[GGA-PBEsol] NiPdSi2(100) surface (Pmn21, no. 31), 10.2 Å film: nearest-neighbor distance averaged over all atoms = 2.297 Å, slab thickness d between the centres of the outermost atoms = 8.384 Å, shortest interatomic distance d_min = 2.204 Å